When H⁺ dissociation from aqueous [TaO(C3H2O4)(OH)2(H2O)]⁻ to form [TaO(C3H2O4)(OH)3]²⁻ (ligand, in any protonation state: malonate) is calculated with ωB97M-V/SMD//B3LYP-D4 with 12 explicit outer waters (remark: this method missed its lab check; the method's mean absolute error on like measurements is 1.6 log units), the acid dissociation constant (pKa) at 25 °C is 6.1 and the standard reaction Gibbs energy at 25 °C is 34.9 kJ/mol.

We ran transition-state theory with Eckart tunneling on PBE0-D3(BJ)//ωB97X-D3(BJ) on the gas-phase reaction Si(CH3)2(N(CH3)2)2 + Si(NH2)(OSiH3)3 → Si(CH3)2(NH2)(N(CH3)2) + Si(OSiH3)3(N(CH3)2) (second reactant: a molecular model of an amino group on oxide; surface modeled: silicon oxynitride) (remark: not checked against measurements; part of the path wasn't followed, so the barrier may be higher) and found that its log10(k∞/cm³ molecule⁻¹ s⁻¹) at 100 °C is -33.6, its log10(k∞/cm³ molecule⁻¹ s⁻¹) at 200 °C is -30.7, its log10(k∞/cm³ molecule⁻¹ s⁻¹) at 300 °C is -28.7 and its log10(k∞/cm³ molecule⁻¹ s⁻¹) at 400 °C is -27.3.